Calculated properties

We ran DFT (PBEsol) on the band of the rock of NH2 bonded to Si (5 modes per cell) at the reacting site before the step N-H* + Hf(NMe2)4 → N-Hf(NMe2)3* + HNMe2 on β-Si3N4(0001) with 6.0 NH2/nm² and 6.0 NH/nm² (cell area 1.5 nm²) (remark: not checked against measurements; rough, from few k-points) and found that its IR intensity per cell summed over both in-plane directions is 550 km/mol. When the band of the O-H stretch of OH bonded to Ga and In (2 modes per cell) on OH-terminated amorphous InGaZnO4 (6.9 OH nm⁻²) (cell area 1.2 nm²) is calculated with DFT (PBEsol) (remark: not checked against measurements; one small patch, and a learned potential made the glass; rough, from few k-points), the IR intensity per cell summed over both in-plane directions is 51 km/mol. We ran DFT (PBEsol) on the band of the umbrella of CH3 bonded to N (mixed with the antisymmetric deformation of CH3 bonded to N; 7 modes per cell) at the reacting site after the step Si-H* + Hf(NMe2)4 → Si-Hf(NMe2)3* + HNMe2 on hydrogen-terminated Si0.5Ge0.5(100) (2×1 reconstruction, one hydrogen atom at each end of every dimer) (cell area 1.2 nm²) (remark: not checked against measurements; one random arrangement of the alloy; the product may have lower forms; rough, from few k-points) and found that its IR intensity per cell summed over both in-plane directions is 15 km/mol. We ran rev-vdW-DF2 on the band of the antisymmetric Hf-O stretch of OH bonded to Hf (one mode per cell) at the reacting site before the step Hf-O-H* + SiH3(NiPr2) → Hf-O-SiH3* + HNiPr2 (earlier: HfCl4 binds at O-H and loses Cl as HCl, then H2O replaces the grafted group's Cl with OH, releasing HCl (three times)) on hydroxylated α-cristobalite SiO2(101) (single silanols, 4.9 OH/nm²) (cell area 1.6 nm²) (remark: not checked against measurements; less sure, as it couples to atoms that were held) and found that its infrared intensity per cell for polarization perpendicular to the surface is 0.4 km/mol.